{"formula": "Ba2CaCu2Si2", "sg": "#166", "case": "spin-restricted", "xc": "r2SCAN+rVV10", "formation enthalpy [eV/atom]": -0.36}
{"formula": "MnPt4", "sg": "#87", "xc": "r2SCAN", "bulk modulus B0 [GPa]": 227}